Simulation summary

crystal & case & theory & remark & result \\
\hline
low-density amorphous InGaZnO4 (5.53 g/cm³) & O atom (bonded to 1 In, 2 Ga and 1 Zn at 1.84 to 2.27 Å), non-defective cell, melt-quench realization 1 & HSE06 on r2SCAN geometries & such values missed their lab check; a learned potential made the glass & electric quadrupole coupling constant C_Q of the O-17 nucleus -3.11 MHz \\
HF adsorbed on α-quartz SiO2(10-10) with 7.6 vicinal silanols per nm² & coverage 0.76 per nm², intact & r2SCAN+rVV10 & this method missed its lab check & adsorption energy E_ads (negative = exothermic) -0.66 eV \\
fluorinated rutile SnO2 (110) facet with 9.3 × 10¹⁴ F atoms/cm² & reaction Sn* + F* + HCOOH(g) → Sn(HCOO)* + HF(g) at a top Sn atom (originally bonded to 5 O and 1 F), 1.29 nm² surface cell & ωB97M-V//r2SCAN+rVV10 & not checked against measurements; a state may be metastable; sensitive to the slab's thickness & ΔE_uptake of the ligand 0.08 eV \\
Pca2₁ HfO2 & (111) film with εxx = εyy = -1% in the film plane, monodomain, index 1 for the long axis, index 3 for the polarization direction relative to fluorite & r2SCAN+rVV10 & not checked against measurements & elastic stiffness constant C11 442 GPa; elastic stiffness constant C22 428 GPa; elastic stiffness constant C33 411 GPa; elastic stiffness constant C23 141 GPa; elastic stiffness constant C13 134 GPa; elastic stiffness constant C12 176 GPa \\
one Hf atom filling a single Ir vacancy 0.6 Å beneath the Si-terminated (011) facet of IrSi & indexed with b < a < c, Hf off-site after relaxation & BEEF-vdW on rescaled rev-vdW-DF2 geometries & the same calculation in rev-vdW-DF2 missed its lab check on pure metals & ΔE_sub (Hf from Hf(s), Ir to Ir(s)) 0.41 eV \\
trimethyl(pyrrolidino)silane adsorbed on Si(100)-(2×1), with one H on each dimer atom & associative (non-dissociative) adsorption at 0.85 nm⁻² & r2SCAN+rVV10 & not checked against measurements & adsorption energy E_ads (negative = exothermic) -0.50 eV \\
Si dangling bond (backed by two Ge and one O) with added Cl near the interface of HfO2/SiO2 on Si0.75Ge0.25(001) strained to Si & 0.4 Å deep in Si0.75Ge0.25 from interface 4, the bottom (001) face of Si0.75Ge0.25 in contact with SiO2 & HISS & one site in one model; shallow levels aren't counted; a lower structure may be missing & charge state stable throughout the band gap of Si0.75Ge0.25 0.00 e \\
the gas-phase ion-pair formation e⁻ + Co(allyl)(CO)3 → Co(CO)3⁺ + allyl⁻ + e⁻ & - & PBE0-D3(BJ)//ωB97X-D3(BJ) & not checked against measurements; the double hybrid and the other functionals disagree & 0 K thermochemical threshold energy 8.87 eV \\
1,3-butadiene adsorbed on hydroxylated α-Al2O3(0001), with 15.3 bridging OH per nm² & associative (non-dissociative) adsorption at 0.73 nm⁻² & rev-vdW-DF2//r2SCAN+rVV10 & not checked against measurements & adsorption energy E_ads (negative = exothermic) -0.42 eV \\
adsorbed SiBrCl2 on Si-terminated C54-TiSi2(111) & - & rev-vdW-DF2 & - & smallest bond length between Si of the adsorbate and Ti of the surface 2.58 Å; shortest Si(adsorbate)–Si(surface) bond length 2.87 Å; Cl–Si bond distance in the adsorbate 2.11 Å; Si–Br bond distance in the adsorbate 2.36 Å \\
Cu at the symmetric (10-12)[1-210] tilt GB in Ru (hcp) & substitutional (Ru replaced), solute loading 2.92 atoms per nm² & LAK + Landauer transport & the same calculation in r2SCAN missed its lab check on pure metals' clean boundaries; may not be converged & solute-induced increase in specific grain boundary resistance -0.008 fΩ m²; areal resistance 0.542 fΩ m²; electron reflection coefficient R (mean) 48.6 %; G/A (Landauer) 0.8969 ×10¹⁵ S/m² \\
beta-silicon nitride & complex formed by carbon incorporated on the silicon sublattice and carbon incorporated on the silicon sublattice, charge +1, spin 1/2, about Cs symmetry, nucleus: C with 3 N at 1.36 to 1.40 Å, part of the defect, 2.67 Å from the atom with the most spin & r2SCAN on HSE06 geometries & in a test radical the isotropic part was over 25% off the all-electron value & isotropic HFCC for ¹³C 0.25 MHz; b(¹³C) (where A∥ = a + 2b) 0.77 MHz \\
bare (110) face of molybdenum & MoCl5 adsorbed on a full inhibitor layer of p-toluidine (bound by toluidine → C7H8N* + ½ H2; 2.0 per nm²), 1.54 nm² supercell & transition-state theory on r2SCAN+rVV10 & not checked against measurements; the adsorbed precursor is ionized, so this holds only at about one per cell; with estimated vibrations & kB T² d ln k_des/dT for molecular desorption at 400 °C 2.96 eV; log10 of the frequency factor for molecular desorption in s⁻¹ at 400 °C 16.8; log10 of the molecular desorption rate constant in s⁻¹ at 250 °C -11.7; log10 of the molecular desorption rate constant in s⁻¹ at 400 °C -5.3; log10 of the molecular desorption rate constant in s⁻¹ at 550 °C -1.3 \\
Ti-doped Cu Σ5 (310)[001] symmetric tilt grain boundary (fcc) & on the most open Cu site of the GB, 1 solute/0.81 nm² & r²SCAN & this method missed its lab check & energy of the segregated solute minus that of the solute on a substitutional site in bulk Cu -0.82 eV \\
gaseous Fe(PF3)3 & name: tris(trifluorophosphine)iron & ωB97X-D3(BJ) & - & Fe–P distance (center to ligand) 2.115 Å; P-Fe-P bond angle 99 deg \\